Simulation summary

1. Cu (copper) in Fm-3m, Zn_Cu-N_i pair, supercell of 108 sites, pair distance 4.02 Å, 1 shared host neighbour, N with 6 neighbouring Cu: DFT-r2SCAN minimum N-Cu distance 1.91 Å